Simulation summary

Calculations on the isolated neutral V–Ga diatomic system (lowest-lying state found, unrestricted orbitals) with scalar-relativistic r²SCAN yield a net number of unpaired spins (0.6 Å apart) of 2, a net number of unpaired spins (0.7 Å apart) of 2, a net number of unpaired spins (0.8 Å apart) of 2, a net number of unpaired spins (0.9 Å apart) of 2, a net number of unpaired spins (1 Å apart) of 2 and a net number of unpaired spins (1.1 Å apart) of 2.
Calculations on the isolated neutral Cl–V diatomic system (lowest-lying state found, unrestricted orbitals) with scalar-relativistic r²SCAN (remark: spin-contaminated, so the true ground state's may differ) yield a net number of unpaired spins (1.2 Å apart) of 0.00, a net number of unpaired spins (1.3 Å apart) of 0.00 and a net number of unpaired spins (1.4 Å apart) of 0.00.
With scalar-relativistic Hartree-Fock, we obtain for an isolated pair of neutral He and Ba atoms (lowest electronic state found, spin-unrestricted) (remark: unlike r2SCAN's) a net number of unpaired spins (1 Å apart) of 0.00 and a net number of unpaired spins (1.1 Å apart) of 0.00.
With scalar-relativistic Hartree-Fock, we obtain for the isolated neutral Ti–Cs diatomic system (lowest-lying state found, unrestricted orbitals) (remark: unlike r2SCAN's) a net number of unpaired spins (0.4 Å apart) of 3, a net number of unpaired spins (0.7 Å apart) of 3 and a net number of unpaired spins (0.9 Å apart) of 3.
With scalar-relativistic PBE0, we obtain for an isolated pair of neutral H and B atoms (lowest electronic state found, spin-unrestricted) (remark: unlike r2SCAN's) a net number of unpaired spins (0.2 Å apart) of 0.00.
Calculations on an isolated pair of neutral Be and P atoms (lowest electronic state found, spin-unrestricted) with scalar-relativistic MP2 (remark: unlike r2SCAN's) yield a net number of unpaired spins (1.8 Å apart) of 3.
With scalar-relativistic MP2, we obtain for the isolated neutral Rh–Os diatomic system (lowest-lying state found, unrestricted orbitals) (remark: less sure, as one determinant describes the pair poorly; unlike r2SCAN's) a net number of unpaired spins (1 Å apart) of 1, a net number of unpaired spins (2 Å apart) of 1 and a net number of unpaired spins (2.2 Å apart) of 7.
With scalar-relativistic Hartree-Fock, we obtain for the isolated neutral Ca–Bi diatomic system (lowest-lying state found, unrestricted orbitals) (remark: unlike r2SCAN's) a net number of unpaired spins (0.4 Å apart) of 3, a net number of unpaired spins (0.45 Å apart) of 3, a net number of unpaired spins (0.5 Å apart) of 3 and a net number of unpaired spins (0.6 Å apart) of 3.
Calculations on the isolated neutral Sr–Cs diatomic system (lowest-lying state found, unrestricted orbitals) with scalar-relativistic r²SCAN yield a net number of unpaired spins (0.35 Å apart) of 3, a net number of unpaired spins (0.4 Å apart) of 1, a net number of unpaired spins (0.45 Å apart) of 1, a net number of unpaired spins (0.5 Å apart) of 3, a net number of unpaired spins (0.6 Å apart) of 1 and a net number of unpaired spins (0.7 Å apart) of 1.
Calculations on an isolated pair of neutral Be and Tc atoms (lowest electronic state found, spin-unrestricted) with scalar-relativistic MP2 (remark: less sure, as one determinant describes the pair poorly; unlike r2SCAN's) yield a net number of unpaired spins (2 Å apart) of 5.
Calculations on the isolated neutral Ar–Fe diatomic system (lowest-lying state found, unrestricted orbitals) with scalar-relativistic r²SCAN yield a net number of unpaired spins (2 Å apart) of 4, a net number of unpaired spins (2.2 Å apart) of 4, a net number of unpaired spins (2.4 Å apart) of 4, a net number of unpaired spins (2.6 Å apart) of 4, a net number of unpaired spins (2.8 Å apart) of 4 and a net number of unpaired spins (3 Å apart) of 4.
Calculations on an isolated pair of neutral B and P atoms (lowest electronic state found, spin-unrestricted) with scalar-relativistic Hartree-Fock (remark: unlike r2SCAN's) yield a net number of unpaired spins (0.07 Å apart) of 0.00, a net number of unpaired spins (0.15 Å apart) of 2, a net number of unpaired spins (1.3 Å apart) of 2 and a net number of unpaired spins (1.4 Å apart) of 2.
With scalar-relativistic r²SCAN, we obtain for an isolated pair of neutral Y and Sn atoms (lowest electronic state found, spin-unrestricted) a net number of unpaired spins (0.3 Å apart) of 5, a net number of unpaired spins (0.35 Å apart) of 5, a net number of unpaired spins (0.4 Å apart) of 3, a net number of unpaired spins (0.45 Å apart) of 3, a net number of unpaired spins (0.5 Å apart) of 5 and a net number of unpaired spins (0.6 Å apart) of 3.
With scalar-relativistic PBE0, we obtain for the isolated neutral Mg–Co diatomic system (lowest-lying state found, unrestricted orbitals) (remark: unlike r2SCAN's) a net number of unpaired spins (1.6 Å apart) of 3.
With scalar-relativistic r²SCAN, we obtain for the isolated neutral Ca–Rh diatomic system (lowest-lying state found, unrestricted orbitals) a net number of unpaired spins (0.25 Å apart) of 1, a net number of unpaired spins (0.3 Å apart) of 1, a net number of unpaired spins (0.35 Å apart) of 3, a net number of unpaired spins (0.4 Å apart) of 3, a net number of unpaired spins (0.45 Å apart) of 1 and a net number of unpaired spins (0.5 Å apart) of 1.
With scalar-relativistic MP2, we obtain for the isolated neutral Co–Se diatomic system (lowest-lying state found, unrestricted orbitals) (remark: unlike r2SCAN's) a net number of unpaired spins (1 Å apart) of 1, a net number of unpaired spins (1.5 Å apart) of 1 and a net number of unpaired spins (1.6 Å apart) of 1.